Computed values

Formula, Symmetry, Case, Method, Remark, Result
adsorbate-free Pt(111), -, "band of the Ru-O stretch of O bonded to Ru (one mode per cell) at the reacting site after the step RuO4 → RuO3* + O*, cell area 1.1 nm²", r²SCAN+rVV10, not checked against measurements; the product may have lower forms, IR intensity per cell with the field normal to the surface 71 km/mol
low-cristobalite SiO2(101) with surface fluorine at an areal density of 4.9 nm⁻², -, "N atom (in C9H17N2Zr; bonded to 2 C and Zr; one of 2 alike) of reacted ZrCp(NMe2)3 (split into C9H17FN2Zr (with F from the slab, with no bond to the surface) and C2H6N (on Si)), adsorbate coverage of 0.61 per nm²", r²SCAN on r²SCAN+rVV10 geometries, other products may be lower, "atoms-in-molecules (AIM) charge on N in the ground state -1.31 e; QTAIM charge of N in the presence of the core hole, including the hole's charge -1.22 e; Bader electrons gained by the adsorbate upon core-hole creation (overestimates the charge transfer) 0.09; CLS_max − CLS_min for N 1s over like atoms (initial state) 0.25 eV"
hexagonal hafnium diboride, "P6/mmm, #191", "AlB2-type, uniaxial tension along [0001], other stress components relaxed", GGA-PBEsol, the same calculation in r2SCAN missed its lab check, ideal tensile strength (first maximum of the true stress) 60.4 GPa
rutile SnO2, P42/mnm, "Y on Sn's site, charge +1, spin 1, about C2v symmetry, nucleus: Sn with 6 O at 2.00 to 2.16 Å, 2.16 Å from the atom with the most spin, mean of 2 alike", DD-PBE0 on HSE06 geometries, -, N↑ − N↓ in the atom's Voronoi cell -0.006 electrons